Simulation summary

VCrGe2 (P21/c) / DFT-r2SCAN / formation enthalpy -0.1 eV/atom
triclinic CuInO (P1, No. 1) / DFT-r2SCAN / formation enthalpy -1.0 eV/atom
cubic NiIr6Ge14 (Im-3m, No. 229) / DFT-r2SCAN / magnetic moment per atom 0.0 Bohr magnetons per atom
orthorhombic Mo2Sb3P2 (Pmmm, No. 47) / r2SCAN+rVV10 / formation enthalpy -0.2 eV/atom
Sc4Fe2NiBe (R-3m) / DFT-r2SCAN / D_calc 4.51 g/cc / E_compound − E_competing phases 88 meV/atom / cohesive energy (E_coh) 4.37 eV/atom / electronic density of states at the Fermi level N(EF) 0.61 per eV per atom
rhombohedral LiZnTiRuO6 (R3, No. 146) / r2SCAN+U / maximum on-site magnetic moment 1.44 μ_B / magnetic polarization J 0.00 T / lowest energy among non-FM spin configurations, referenced to FM -35 meV per magnetic atom
orthorhombic Ba2Sc2Se5 (Pnna, No. 52) / DFT-r2SCAN / formation enthalpy -2.1 eV/atom
CsFeTe2 (I-4m2), (001) surface / r2SCAN+rVV10 / ionization energy 1.6 eV
orthorhombic NdCrO3 / DFT-r2SCAN / formation enthalpy -3.1 eV/atom
triclinic ZnSi2Bi2 (P1, No. 1) / r2SCAN+rVV10 / formation enthalpy 0.1 eV/atom
(320) orthorhombic ordered Mg0.5Zn0.5Te surface (Pna2_1, No. 33) / DFT-r2SCAN / γ_surf 0.3 J m⁻²
cubic MgPdTe (F-43m, No. 216) / r2SCAN with spin-orbit coupling / E_inv (r2SCAN, negative for inverted bands) -1.38 eV